Simulation summary

compound & symmetry & case & method & remark & result & lab value \\
\hline
Ag$_{2}$As$_{2}$S$_{7}$ & C2/m & - & TPSS & - & N(E) within ~0.4 eV of E$_{F}$ 0.599 states/eV per atom & - \\
stannic sulfide & - & two-dimensional crystal, ε$_{biax}$ = -1.2% in plane & DFT (r2SCAN) & - & direction-averaged hole mass m$_{h}$ (harmonic mean) 0.455 m₀; E$_{strain}$ 3.741 meV atom⁻¹; mean in-plane stress (σ$_{xx}$ + σ$_{yy}$)/2 (negative in compression) -1.260 N/m & - \\
In$_{2}$Ga$_{3}$P$_{4}$As & Cm & at 6 GPa & vdW-DF-cx & doubtful & conduction-band effective mass 0.20 m₀ & - \\
Zr$_{2}$MnZn & P4/mmm & - & DFT-PBEsol & - & formation energy from the elements -0.1 eV/atom & - \\
niobium(IV) sulfide & - & two-dimensional crystal, uniaxial strain of +1% in the sheet plane, transverse to the shortest primitive vector & DFT-PBEsol & - & minimum optical phonon frequency ω$_{min}$ at the Γ point (imaginary modes negative) 227.9 1/cm & - \\
B$_{6}$NP$_{5}$ & Pmm2 & (001) biaxial strain, ε = +3% & DFT-PBEsol & - & computed electronic band gap 0.7 eV & - \\
CaZn$_{2}$Ga & R$\bar{3}$m & - & DFT (r2SCAN) & - & formation energy from the elements -0.3 eV/atom & - \\
PtAlIn & P4/nmm & [100] axis strained uniaxially by +2.25% & rev-vdW-DF2 & doubtful & E$_{strain}$ 3.010 meV atom⁻¹ & - \\
Sb$_{2}$AsTe & R$\bar{3}$m & - & DFT-PBEsol & - & formation energy from the elements 0.0 eV/atom & - \\
Sb3S4 & C2/m & - & SCAN+rVV10 & - & formation energy from the elements -0.2 eV/atom & - \\
alpha-cristobalite silicon(IV) oxide & P4$_{1}$2$_{1}$2 & - & DFT (LDA) & - & conduction-band effective mass 0.54 m₀ & SiO2 (amorphous): electron mass 0.5 m_e (film, tunnelling effective mass, thermally grown thin oxide, Fowler-Nordheim tunnelling) \\
MgCu2ZnO4 & Pmm2 & - & rev-vdW-DF2 & - & net spin moment 0.1 μ_B/atom & - \\
Mg$_{5}$SnS$_{5}$Se & Pm & - & DFT-PBEsol & - & density 3.487 g/cm³; mean NN distance 2.615 angstrom; unit-cell parameter a 6.532 angstrom; unit cell dimension b 3.765 angstrom; c-axis lattice parameter 9.287 angstrom; β angle of the conventional unit cell 90.42 ° & - \\
ReNb2S6 & Cm, monoclinic & - & r2SCAN+D3(BJ) & - & bulk modulus B$_{0}$ 57 GPa & - \\
Hf$_{2}$MnIr$_{2}$NiAl$_{2}$ & P$\bar{4}$m2 & - & hybrid DFT (HSE06) & - & volume 15 Å³ per atom & - \\
Sn$_{3}$S$_{4}$Se$_{2}$ & - & two-dimensional crystal & DFT (r2SCAN) & - & direction-averaged hole mass m$_{h}$ (harmonic mean) 0.413 m₀ & - \\
Ni$_{2}$CuIn$_{2}$ & P$\bar{3}$m1 & - & MACE-MPA-0 (machine-learned potential) & - & volume 16 Å³ per atom & - \\
Ge2SnSSe2 & C2 & C2 order with 50% unlike pairs & HSEsol & doubtful: it includes the strain energy of another functional's geometry & ΔE relative to the Imm2 configuration -2.379 meV atom⁻¹ & - \\
Ga2AlB2P5 & R3m & R3m order with 36% unlike pairs & DFT (r2SCAN) & - & density 3.393 g/cm³; mean NN distance 2.133 angstrom; unit-cell parameter a 3.602 angstrom; c-axis lattice parameter 89.58 angstrom & - \\
Cs$_{2}$La$_{2}$SSe$_{3}$ & P3m1 & - & DFT-PBEsol & - & direction-averaged hole mass m$_{h}$ (harmonic mean) 0.859 m₀; G$_{VRH}$ 19.10 GPa; Young's modulus E in the Hill approximation 48.62 GPa; C11 61.77 GPa; C12 24.14 GPa & - \\
Ca$_{2}$Mo$_{2}$NO$_{5}$ & P4/mmm & constrained to the Sr$_{2}$Mo$_{2}$NO$_{5}$ lattice & r2SCAN+rVV10 & - & N(E) within ~0.2 eV of E$_{F}$ 0.243 states/eV per atom & - \\
Co$_{6}$PtNi & C2/m & [100] axis strained uniaxially by -2.4% & DFT-PBEsol & - & volume 11 Å³ per atom & - \\
Mo2Sn2S7Se & P3m1 & at 1 GPa & v2-sregTM & doubtful: the average over energy may be far from the value at the Fermi level itself, and can even change the other way & N(E) within ~0.4 eV of E$_{F}$ 0.380 states/eV per atom & - \\
TiNi$_{4}$Pt$_{5}$ & P4/mmm & - & vdW-DF-C09 & doubtful & net spin moment 0.3 μ_B/atom & - \\